Calculations on diffusion of the Al vacancy along the metastable form of the coincidence interface of NiAl(110) with N-terminated wurtzite AlN(000-1) (lattices matched 8:11 by surface cells, in-plane rotation 12.4°, AlN lattice strained to fit by 3.7% and -2.7%) with DFT-PBEsol (remark: the same calculation in r2SCAN missed its lab check; an idealized interface; the clean interface may be only metastable) yield an E_m along [001] of 2.71 eV, an E_m along [1-10] of 2.44 eV, an excess migration barrier over bulk for the easiest direction of 0.54 eV and a migration barrier in the easiest direction minus the bulk's, plus the segregation energy of -0.80 eV. Calculations on H bound to the Al vacancy in V₂AlC (P6₃/mmc, hexagonal) (H in 3-fold V coordination) with RPBE on rescaled r2SCAN geometries (remark: not checked against measurements) yield an interstitial H–vacancy binding energy without zero-point correction (positive = attractive) of 1.03 eV and a H–vacancy binding energy (relative to interstitial H, positive for attraction, with r2SCAN ZPE correction) of 1.00 eV. With DFT (r2SCAN), we obtain for the fcc Rh(111)/bcc Mo(110)/fcc Rh(111) trilayer with a spacer 2 atomic planes thick (bottom/middle/top, surface cell ratio 6:5:6, ε_max = 3%, in-plane rotation of close-packed rows between adjacent crystals 19° (lower interface), 19° (upper interface), twin-related leads) (remark: an idealized interface) an interplanar spacing across the interface between Mo and the upper Rh of 2.25 Å and a smallest Mo–Rh nearest-neighbour separation across the upper Mo/Rh interface of 2.41 Å. With ωB97M-V/SMD//B3LYP-D4 with no outer waters, we obtain for the aqueous conversion of [Al(C4H4O4)(H2O)5]⁺ (octahedral, singlet, ligand bound by 1 carboxyl O) to [Al(C4H4O4)(H2O)4]⁺ (octahedral, singlet, ligand bound by 2 carboxyl O) (balanced by liquid water; ligand, in any protonation state: succinate) (remark: not checked against measurements) a standard Gibbs energy change at 25 °C of 2.1 kJ mol⁻¹.